Computed values

- CoCl2(10-14), reaction Co* + 2 Cl* + en(g) → Co vacancy + CoCl2(en)(g) (en = ethylenediamine) at a top Co atom (originally bonded to 5 Cl), 1.49 nm² cell: RPBE//r2SCAN+rVV10 (remark: not checked against measurements) total reaction energy per atom removed -0.60 eV